First-principles data

WC predicts that the (11-20) surface of CdCrSe2 in R3m (6.2 Å film) has a net moment of 1.0 μB per atom.
DFT (PBE) gives O substituting for N in In2NAs in R3m (under -2% of biaxial strain in the (0001) plane (on the ordered crystal's own axes), 1 in 7) a substitution energy of -2.4 eV.
GW (G₀W₀@PBE) predicts that ordered SnS$_{0.25}$Se$_{1.75}$ in C2 has a computed band gap of 2.3 eV.
DFT (PBE) predicts that AlIn$_5$PNAs$_3$Sb in P1 has a volume of 26 Å³ per atom.
RPBE predicts that PdIr3Co6 in Pm has a net moment of 1.1 μB per atom.
r2SCAN meta-GGA gives the point defect $\mathrm{N_{O}}$ in MgMn$_2$O$_4$ in I4$_1$/a (6.25% N doping) (remark: not the ground state) a net spin moment of the cell of 31 μB and a largest spin moment on one atom of 3.770 μB.
AM05 predicts that a two-dimensional (2D) nanosheet of HfSnMoS$_6$ (remark: doubtful: the gap is so narrow that the bands may be inverted) has a mean electron mass of 0.40 electron masses.
PET-OMAD-S+D3(BJ) (machine-learned potential) gives the neutral point defect $\mathrm{V_{Te}}$ (site 6 of 6) in BiSb$_3$Te$_6$ in Cm (vs. pure elements, 30 atoms/cell) a defect formation energy of 1.8 eV.
MACE-MPA-0 (machine-learned potential) predicts that TiPtSi$_2$ in Pmn2$_1$ (remark: without LO-TO splitting) has a top optical phonon of 311 cm⁻¹.
r2SCAN meta-GGA predicts that the (010) surface of YSc5N6 in Cmmm (13.6 Å film) has a surface energy of 1.5 J/m².
DFT-LDA predicts that a (11$\bar{2}$0)-oriented surface of Cd$_2$HgZn$_2$S$_5$ in R3m (d$_{slab}$ = 4.0 Å) (remark: doubtful: it includes the strain energy of another functional's geometry) has a surface energy of 0.4 J/m².
DFT (PBEsol) gives the neutral point defect $\mathrm{V_{Al}}$ in Zn$_2$GaAl$_3$O$_8$ in R$\bar{3}$m (calculated in a cell of 28 atoms) a mean outward shift of the defect site's first shell of neighbours of 0.174 Å and a largest shift of a host atom of 0.223 Å.